Calculated properties

r2SCAN+rVV10 run on tetragonal ordered Mg₀.₅Hg₀.₅Te in P-4m2, No. 115 finished: rms vibrational amplitude of magnesium along a single axis at T = 298 K = 0.153 Å, rms vibrational amplitude of mercury along a single axis at T = 298 K = 0.192 Å, rms vibrational amplitude of tellurium along a single axis at T = 298 K = 0.144 Å
DFT (r2SCAN) run on cubic Y₂C₃O₉ in I2₁3, No. 199 finished: rms vibrational amplitude of yttrium along a single axis at T = 298 K = 0.080 Å, rms vibrational amplitude of carbon along a single axis at T = 298 K = 0.100 Å, rms vibrational amplitude of oxygen along a single axis at T = 298 K = 0.124 Å